First-principles data

At the r2SCAN meta-GGA level, Be on Mo's site in MoSi2 (space group I4/mmm) (remark: not checked against measurements; may not be converged with the cell's size) shows a solution energy of Be relative to bulk Be and bulk Mo of 4.19 eV.

According to r²SCAN on PBEsol geometries, a random distribution of Al on the Si sublattice of NiSi₂ (space group Fm3̄m, cubic) (2.9 per 100 lattice sites, or 4% of the Si sites) has a Fermi-level DOS per atom of 0.24 states/(eV atom).

At the r2SCAN meta-GGA level, Zr at the Mo/TiN coincidence phase boundary, (110) plane of Mo against the N-terminated (111) plane of TiN (one solute atom per 0.98 nm², matched at 14:13 surface cells, rotated by 0.8°, TiN strained by 0.2% and -2.7%) (remark: this method missed its lab check; an idealized interface, with no sites tried inside the TiN; the fracture surfaces are metastable) shows a free-surface minus interface segregation energy per solute atom (Rice-Wang, negative = embrittling), with the solute on the TiN fracture surface of -2.74 eV and a change in work of separation per unit area, solute on the TiN fracture surface of -0.45 J/m2.

According to HSE06 hybrid DFT, the point defect Mn_Ga in 3C-GaP (charge 0, spin 2, about C3v symmetry, nucleus: P with 3 Ga at 2.34 to 2.35 Å and 1 Mn at 2.40 Å, 2.4 Å from the atom with the most spin, mean of 3 alike) (remark: the isotropic part lacks core polarization) has an eigenvalue of A(³¹P) closest to zero of -0.52 MHz, an intermediate-magnitude principal value of the ³¹P hyperfine tensor of -0.62 MHz and a strongest principal phosphorus-31 hyperfine coupling of -13.0 MHz.

At the DFT (PBEsol) level, the band of the Si-O stretch of O bonded to Hf and Si (mixed with the Hf-O stretch of O bonded to Hf and Si; one mode per cell) at the reacting site after the step O-Hf(C5H5)2Cl* + H2O → O-Hf(C5H5)2(OH)* + HCl (earlier: HfCp2Cl2 binds at O-H and loses Cl as HCl) on α-cristobalite SiO2(101) with 4.9 single silanols per nm² (1.6 nm² cell) (remark: not checked against measurements; another conformer than in r2SCAN+rVV10; the product may have lower forms; rough, from few k-points) shows a total in-plane IR intensity per cell (both components added) of 34 km/mol.

According to r²SCAN+rVV10//rev-vdW-DF2, COOH adsorbed on Cl-precovered Ru(0001) with 5.9 Cl atoms per nm² (1.02 nm² cell) (remark: the same calculation in rev-vdW-DF2 missed its lab check on clean surfaces) has a formation energy relative to H₂O(g), CH₄(g) and H₂(g) of 1.48 eV and a ΔE_ads relative to the clean surface (positive = weaker adsorption) of 0.38 eV.

At the r²SCAN+rVV10 level, Ti-substituted Pca2₁ Hf₀.₇₅Zr₀.₂₅O₂, 6.25% of cation sites (stress-free, one quasi-random Hf23Zr7Ti2O64 cell, uniform polarization reversal through the tetragonal structure) shows a transition-state cell volume normalised by the number of cation sites of 33.26 Å³ and a computed E_gap (at the transition state) of 3.62 eV.

At the r²SCAN (VASP) level, O in an interstitial site at the intrinsic (111) stacking fault in Au (space group Fm3̄m, cubic) (relative to its lowest site in the bulk) (remark: not checked against measurements) shows a segregation energy at a site with 6 gold neighbours, 0.0 Å from the fault centre of 0.061 eV, a segregation energy at a site with 4 gold neighbours, 0.8 Å from the fault centre of 0.063 eV, a segregation energy at a site with 4 gold neighbours, 3.0 Å from the fault centre of -0.016 eV, a segregation energy at a site with 4 gold neighbours, 4.2 Å from the fault centre of 0.000 eV and a segregation energy at a site with 6 gold neighbours, 11.9 Å from the fault centre of 0.499 eV.

According to harmonic transition-state theory on r²SCAN+rVV10//rev-vdW-DF2, the reaction Mo((CH₃)₃CN)2(N(CH₃)₂)2* → Mo((CH₃)₃CN)(N(CH₃)₂)2* + (CH₃)₃CN* on Mo(110) precovered with 4.6 CO per nm² (1.75 nm² cell) (remark: the same calculation in rev-vdW-DF2 missed its lab check on clean surfaces' barriers; any barrier to entering the layer is left out; may be too fast, as any rise to the separated fragments isn't counted) has a log₁₀ of the reaction probability per gas-surface collision at 300 °C, without blocking by the layer of 0.0.

According to ωB97M-V/SMD//B3LYP-D4, the aqueous cleavage of the Si-Cl bond of Si(SiH3)3-Cl (a cluster model of silicon after a halogen's etch) by HO2⁻ (keeping its O-O bond) (3 further explicit waters, etchant at 1 mol/L, associative path) (remark: this method missed its lab check; rough, as its top isn't a saddle) has a Δ‡G at 25 °C (greatest increase from the reactants or any preceding local minimum) of 15.7 kJ/mol and a log10 of the reaction rate per bond in 1/s from the Eyring equation at 25 °C with 1 M etchant of 10.0.

At the r²SCAN+rVV10 level, a free-standing (101) slab of tetragonal (P42/nmc) HfO₂ with 5 cation layers (indexed on a 3.6 × 3.6 × 5.2 Å cell, with 4 H2O taken up on each face per 45 Å² cell) (remark: not checked against measurements; it may have no barrier to the lower form; only metastable) shows a ΔE above the lowest-energy configuration found for the same film of 35 meV per cation.

According to r²SCAN-D4//ωB97X-D3(BJ), the gas-phase ligand exchange Ir(EtCp)(cod) + AlH3 → IrH(cod) + AlH2(EtCp) (cod: 1,5-cyclooctadiene) (remark: not checked against measurements; one step's saddle wasn't found in DFT) has a TS enthalpy at 298 K relative to separated reactants (singlet pathway, step 1 of 2) of 16.1 kJ/mol.

According to TASK, a vacant Al site close to the coherent, pseudomorphic Al₀.₅Ga₀.₅N/GaN(0001) interface (6.0 Å into the Al0.5Ga0.5N from interface 2, the N face, (000-1), of GaN against Al0.5Ga0.5N, at a site bonded to 4 N) (remark: one site in one model; a metastable level in HSE06; the defect moves or rebonds away from this site; includes a wider rearrangement of the stack; not converged with the cell's size; the same calculation in HSE06 missed its lab check) has a (+3/+2) charge transition level above the VBM of GaN of 0.35 eV.

According to HSE06 on r²SCAN+rVV10 geometries, 2H-phase MoTe₂ (P63/mmc) with 2.08% S-for-Te substitution (dopant concentration 5.4×10²⁰ cm⁻³) (bulk layered crystal, periodic array of neutral dopants, at the undoped r2SCAN+rVV10 lattice, no spin-orbit coupling) (remark: not checked against measurements) has a VBM shift upon doping, with host-core alignment of 0.018 eV, a Bloch character retained by the valence band edge of 99 %, a S character of the VBM of 0.9 %, a conduction-band shift ΔEc relative to the undoped crystal, aligned at the host cores of 0.014 eV, a spectral weight retained by the conduction band edge of 96 % and a S contribution to the conduction band minimum of 0.3 %.

At the ωB97X-D3(BJ) level, the product complex of the gas-phase ligand exchange Ni(tmeda)Cl2 + AlI3 → Ni(tmeda)ClI + AlClI2 (triplet; tmeda: tetramethylethylenediamine) shows a ΔS with respect to the free reactants at 298 K and 1 bar of -192.5 J/(mol K), a Cl–Al bond length (additional bond between the reactants) of 2.19 Å, a Cl-Al Mayer bond order (extra bond between the reactants) of 0.87, a net Hirshfeld charge on the first reactant moiety of 0.41 e and a fragment spin population of reactant 1 of 1.84.

At the HSE06+D3(BJ) level, interstitial hydrogen near the interface between amorphous HfO₂ and monolayer WSe₂ (0.4 Å into the monolayer WSe2 from interface 2, bonded to 1 O at charge +1, bonded to 2 Hf at charge -1) (remark: one site in one model; a metastable level; its depth differs with its charge; this method missed its lab check) shows an ε(0/-1) − E_VBM (monolayer WSe₂) of 0.10 eV, an EC − ε(0/-1) for monolayer WSe₂ of 1.65 eV, a (0/-1) charge transition level above the VBM of amorphous HfO₂ of 2.38 eV and a conduction band minimum of amorphous HfO₂ minus the (0/-1) charge transition level of 3.17 eV.

According to r²SCAN+rVV10, the reaction Ga(C2H5)3(g) → Ga(C2H5)2* + C2H5* (dissociative adsorption; Ga(C2H5)2 goes to the N atom and C2H5 to the Al atom) at two top atoms that face each other across a trough (bare Al and bare N) on clean AlN(101̄0) surface (1.23 nm² cell) has a transition-state interatomic distance of the Ga–N bond made in the reaction of 2.06 Å, a transition-state interatomic distance of the C–Al bond made in the reaction of 2.17 Å, a TS bond length of the Ga–C bond that is cleaved of 2.18 Å and a lower bound on the imaginary frequency of the transition state of 462 1/cm.

According to r2SCAN meta-GGA, WC (space group P6̄m2, hexagonal) (WC-type structure, in shear on (0001) along [2-1-10], other stresses relaxed) has an ε⊥ (normal to the slip plane) at shear strain γ = 1.4% of 0.0 %, an ε⊥ (normal to the slip plane) at shear strain γ = 3.5% of 0.0 %, an ε⊥ (normal to the slip plane) at shear strain γ = 7% of 0.2 %, an ε⊥ (normal to the slip plane) at shear strain γ = 10.5% of 0.4 % and an ε⊥ (normal to the slip plane) at shear strain γ = 14% of 0.7 %.

At the r2SCAN meta-GGA level, a Ga atom (bonded to 4 O; 2.32 Å from the defect) at interstitial H (charge -1; as a hydroxyl; nearest metals Ga at 2.3 Å, Zn at 2.5 Å, Zn at 2.8 Å, Ga at 2.9 Å and In at 2.9 Å) in amorphous phase of In-Ga-Zn-O with 2:3:1 cation stoichiometry (remark: not checked against measurements; a learned potential made the glass; it may ionize in a larger cell; metals trap two of the electrons, and in HSE06 such forms are almost never as stable as charge +1; without the cell's charged background, about 0.2 eV higher per unit of positive charge; with the core hole its sign may differ) shows a Ga 1s binding energy shift without final-state effects, relative to the Ga average in the defect-free film of 0.13 eV and a ΔEB(Ga 1s, initial state) with respect to the same site in the defect-free cell of -0.13 eV.

According to PBEsol ΔSCF on r²SCAN geometries, a Hf atom (bonded to 6 O at 2.03 to 2.37 Å and 1 H at 2.17 Å; bonded to the added H; 3.0 Å into the amorphous HfO2 from the electrode's outer plane) at H on O's site (1.3 Å outside the electrode's outer plane) in a stack of W(110)/amorphous HfO₂/W(110) with an excess of 6.2 O atoms nm⁻² (remark: atoms' shifts narrowly missed their lab check; one small model of the interface; the stack has a lower, rebuilt form; without the defect, a final state screened by an electron from the metal, up to 1 eV under the poorly screened one; a final state screened by an electron from the metal, up to 1 eV under the poorly screened one; the frozen core made Hf's shifts 21% too large in test molecules) has a defect-induced shift in the Hf 4f binding energy of the same atom of -0.15 eV, a Hf 4f initial-state shift referenced to the same atom without the defect of 0.11 eV and a final-state (screening) contribution to the Hf 4f binding energy shift relative to the same atom in the defect-free structure of -0.26 eV.

According to one-shot HSE06 on r²SCAN+rVV10 orbitals and geometries, a free-standing (101) slab of tetragonal (P42/nmc) ZrO₂ with 6 cation layers (indexed on a 3.6 × 3.6 × 5.2 Å cell, bare, doped with 1 Y for Zr and 1 interstitial H per 45 Å² cell, dopants in the second cation layer) (remark: the same calculation in r2SCAN+rVV10 missed its lab check; the doped film is only metastable with the dopants in the middle) has an E_seg(Y) relative to the slab's central layers (negative means segregation is preferred) of -0.381 eV per Y.

At the G0W0@r²SCAN + r²SCAN relaxation energies level, the point defect Re_Y in rhombohedral YOF (space group R3̄m, rhombohedral) (remark: spin-orbit coupling matters here, and is left out; less sure for a partly filled d or f shell; an unsure finite-size correction; the carriers may be the host's own; a charge may not be stable; the host's gap may be too narrow; not converged with the cell's size; not checked against measurements) shows a (3+/4+) defect level above the top of the valence band of 1.14 eV.

According to LAK on r²SCAN geometries, a Zn atom (bonded to 4 O; 3.03 Å from the defect) at an O vacancy holding one H (charge +1; as H on metal; the missing O was bonded to 4 Zn; nearest metals Zn at 1.8 Å, Zn at 1.9 Å, Zn at 2.6 Å, Zn at 2.7 Å and Zn at 3.1 Å) in amorphous Ga-Zn oxide (Ga:Zn = 1:5) (remark: such values missed their lab check; a learned potential made the glass) has a ⁶⁷Zn quadrupolar coupling constant C_Q of 22.9 MHz.

At the r²SCAN+rVV10 level, initially bare rutile TiO2(110), after replacing 0.9 O per nm² by S (1.15 nm² cell) (remark: sensitive to the slab's thickness) shows a mean Bader charge before modification of surface Ti bonded to 1 S of the added atoms of 2.34 e, a ⟨q_Bader⟩ after modification, surface Ti coordinated by 1 added S of 2.24 e, an average backbond length to O before the modification for surface Ti bound to 1 of the added S (intact backbonds only) of 2.011 Å and a mean bond distance from surface Ti carrying 1 added S to its back-bonded O neighbors, intact bonds, after modification of 2.005 Å.

At the HISS level, interstitial O near the interface in model 2 of a-SiO₂ on a-InGaZnO₄ (1.1 Å into the amorphous SiO2 from interface 2, bonded to 1 In + 1 O at charge +1, bonded to 3 In at charge -2) (remark: one site in one model; includes a wider rearrangement of the stack; the defect moves or rebonds away from this site; not converged with the cell's size; the same calculation in HSE06 missed its lab check) shows an effective U for charge state -1 of -1.23 eV.

At the ωB97M-V//ωB97X-D3(BJ) level, the gas-phase reaction MoH2Cp2 + Si(NH2)(OSiH3)3 → MoH(NH2)Cp2 + SiH(OSiH3)3 (second reactant: a molecular model of an amino group on oxide; surface modeled: silicon oxynitride) (remark: not checked against measurements) shows an enthalpy of reaction at 298 K of 141.6 kJ/mol, a Gibbs free energy of reaction at 100 °C and 1 bar of 144.4 kJ/mol, a Gibbs free energy of reaction at 200 °C and 1 bar of 145.1 kJ/mol, a Gibbs free energy of reaction at 300 °C and 1 bar of 145.7 kJ/mol and a Gibbs free energy of reaction at 400 °C and 1 bar of 146.4 kJ/mol.

According to r2SCAN meta-GGA, an O atom (bonded to 4 In; 2.73 Å from the defect) at an O vacancy holding one H (charge -1; as H on metal; the missing O was bonded to 3 In and 1 Zn; nearest metals In at 1.8 Å, In at 2.3 Å, Zn at 2.7 Å, In at 3.7 Å and In at 3.8 Å) in amorphous In-Zn mixed oxide with a molar In-to-Zn ratio of 2:1 (remark: such values missed their lab check; a learned potential made the glass; it may ionize in a larger cell; metals trap two of the electrons, and in HSE06 such forms are almost never as stable as charge +1) has a ¹⁷O QCC (C_Q) of 2.27 MHz and an electric field gradient asymmetry parameter of 0.66.

At the LAK on r²SCAN geometries level, a Ga atom (with a share of the trapped electrons; neighbours O at 1.95, 1.97, 2.09 and 2.24 Å; nearest metal Zn at 2.34 Å; 3.68 Å from the defect) at interstitial H (charge -1; as a hydroxyl; nearest metals Zn at 2.5 Å, Ga at 2.5 Å, Zn at 2.6 Å, Ga at 2.8 Å and Ga at 3.0 Å) in amorphous Ga-Zn mixed oxide with a molar Ga-to-Zn ratio of 5:1 (remark: such values missed their lab check; a learned potential made the glass; metals trap two of the electrons) shows a C_Q(⁷¹Ga) of -30.0 MHz and an electric field gradient asymmetry parameter of 0.27.

According to LAK on r²SCAN geometries, an In atom (bonded to 6 O; 2.56 Å from the defect) at interstitial H (charge +1; as a hydroxyl; nearest metals Ga at 2.2 Å, Ga at 2.5 Å, In at 2.6 Å, Ga at 2.8 Å and Ga at 3.0 Å) in amorphous In-Ga mixed oxide with a molar In-to-Ga ratio of 1:5 (remark: such values missed their lab check, which had only other elements; a learned potential made the glass) has a quadrupole coupling constant C_Q of ¹¹⁵In of 65 MHz.

According to ωB97M-V//ωB97X-D3(BJ), the gas-phase oxygen transfer Rh(EtCp) + N2O → RhO(EtCp) + N2 (remark: this method missed its lab check on activation energies; a far lower saddle may exist) has a H(TS) − H(separated reactants) at 298 K on the triplet (S = 1) surface of -40.6 kJ/mol.

At the RPBE on r²SCAN geometries level, the point defect Ga_N in V₂N (space group P3̄1m, trigonal) (the lowest of the inequivalent sites) (remark: not checked against measurements) shows a dissolution energy of Ga with bulk Ga and N₂ as reference states of 6.08 eV.

At the HSE06 hybrid DFT level, vanadium (V, which isn't a vacancy) on B's site in BN (space group F-43m) (charge +1, spin 1/2, about D2d symmetry, nucleus: B with 4 N at 1.56 to 1.57 Å, 3.62 Å from the atom with the most spin, mean of 2 alike) shows a boron-11 quadrupole coupling constant (QCC) of -0.13 MHz and a local spin population from Voronoi analysis of 0.000 electrons.